DFT results

Y2Cu3Zn in R-3m, rhombohedral
functional: MACE-MPA-0 (machine-learned potential)
formation enthalpy: -0.21 eV/atom